Computed values

Task: estimate the r2SCAN result for a (100) slab of tetragonal Ti2WB2 (space group P4/mbm, tetragonal) (d_slab = 9.0 Å).
Answer: density of states within about 0.2 eV of the Fermi energy 0.545 states/eV per atom